Calculated properties

* PaOs$_3$B (Pm-3m, no. 221): r2SCAN+rVV10 ρ$_{calc}$ 18.26 g/cm³, formation energy ΔE$_{cp}$ relative to the most competing phases 21 meV atom⁻¹, cohesive energy E$_c$ 8.18 eV per atom, electronic density of states at the Fermi level N(E$_F$) 0.23 per eV per atom
* LiBaYCd$_3$Sb$_4$(001) surface (P2$_1$/m, no. 11): DFT (r2SCAN) surface energy 0.41 J/m²
* Sn4O7 (P21/c): r2SCAN+rVV10 phonon MFP at 50% of cumulative κ$_L$ at 300 K from the Boltzmann transport equation with r2SCAN 104.7 nm, r2SCAN BTE 4ph share of heat-carrying phonon scattering at T = 300 K 4.0 %
* vanadium oxytrifluoride (I4$_1$/a, no. 88): DD-r2SCANH computed VBM–CBM gap 7.71 eV